First-principles data

Within r²SCAN, a Zn atom (neighbours O at 1.86, 2.01, 2.03 and 2.12 Å; nearest metal Ga at 2.77 Å) in amorphous-phase InGaZnO₄ (melt-quench model no. 1, without defects) (remark: not checked against measurements; a learned potential made the glass) is found to have an initial-state contribution to the Zn 1s binding energy shift from the average over Zn atoms in the defect-free film of 0.60 eV.